First-principles data

Task: estimate the DFT (PBEsol) result for Zr at the Σ3 (111)[1-10] symmetric tilt grain boundary in bcc Mo (one solute atom per 0.69 nm²) (remark: only its sign in r2SCAN was checked against measurements).
Answer: Rice-Wang strengthening energy per solute atom (positive = strengthening, negative = embrittling), solute in its most stable site on either fracture surface -0.58 eV

Task: estimate the DFT (PBEsol) result for O at the Σ7 (321)[-111] symmetric tilt grain boundary in fcc Cu (one solute atom per 0.96 nm²) (remark: only its sign in r2SCAN was checked against measurements).
Answer: Rice-Wang strengthening energy per solute atom (positive = strengthening, negative = embrittling), solute in its most stable site on either fracture surface -1.24 eV